Q: What does r2SCAN give for Al1 Au2 Ba1 (space group No. 62)?
A: The mean Bader charge on barium atoms is 1.33 e, the mean Bader charge on gold atoms is -1.52 e and the mean Bader charge on aluminum atoms is 1.71 e.

Q: What does r2SCAN+U give for Cr1 O24 P6 Sn2 V3 (space group No. 1)?
A: The mean Bader charge on chromium atoms is 2.00 e, the mean Bader charge on tin atoms is 1.56 e, the mean Bader charge on vanadium atoms is 2.26 e, the mean Bader charge on phosphorus atoms is 3.90 e and the mean Bader charge on oxygen atoms is -1.47 e.

Task: estimate the r2SCAN result for Ir2 Mo1 Ni1 (space group No. 139).
Answer: mean Bader charge on molybdenum atoms 1.14 e, mean Bader charge on nickel atoms 0.09 e and mean Bader charge on iridium atoms -0.62 e

Q: What does r2SCAN give for B3 Br1 O9 Sr5 (space group No. 20)?
A: The mean Bader charge on strontium atoms is 1.63 e, the mean Bader charge on boron atoms is 2.39 e, the mean Bader charge on oxygen atoms is -1.62 e and the mean Bader charge on bromine atoms is -0.78 e.

Q: What does r2SCAN give for Mg3Ag12Al (space group P4/mmm)?
A: The mean Bader charge on magnesium atoms is 1.57 e, the mean Bader charge on silver atoms is -0.47 e and the mean Bader charge on aluminum atoms is 0.98 e.

Q: What does r2SCAN give for Ir1 Pt1 Zr2 (space group No. 38)?
A: The mean Bader charge on zirconium atoms is 1.75 e, the mean Bader charge on iridium atoms is -1.78 e and the mean Bader charge on platinum atoms is -1.73 e.

Task: estimate the r2SCAN result for Mo12 Pt1 Si3 (space group No. 47).
Answer: mean Bader charge on molybdenum atoms 0.28 e, mean Bader charge on platinum atoms -1.44 e and mean Bader charge on silicon atoms -0.63 e

Q: What does r2SCAN give for Al2 O4 Ra1 (space group No. 182)?
A: The mean Bader charge on radium atoms is 1.67 e, the mean Bader charge on aluminum atoms is 2.56 e and the mean Bader charge on oxygen atoms is -1.70 e.